Calculated properties

A surface In atom (bonded to 5 O and F; 1.3 Å below the surface's top heavy atom; one of 3 alike) of fluorinated bixbyite In<sub>2</sub>O<sub>3</sub>(111) at a bridging F coverage of 3.4 nm⁻² was studied in r2SCAN+rVV10, where its min. In-O bond distance equals 2.14 Å, its largest bonded In–O distance equals 2.27 Å and its In–F bond length equals 2.27 Å.
A surface In atom (bonded to 4 O, and to 2 F of the adsorbate; 1.3 Å below the adsorbate-free surface's top heavy atom) beside reacted MoF6 (turned into F6MoO (with O from the slab, on In and Zn)) on InGaZnO<sub>4</sub> (amorphous, 6.9 surface OH per nm²) (coverage 0.86 per nm²) was studied in r2SCAN+rVV10 (remark: one small patch, and a learned potential made the glass; the surface is metastable, as it has a lower form; other products may be lower), where its min. In-O bond distance equals 2.02 Å, its largest bonded In–O distance equals 2.26 Å, its distance from In to the nearest F atom of the adsorbate equals 2.26 Å and its max. In-F bond length (substrate-adsorbate) equals 2.31 Å.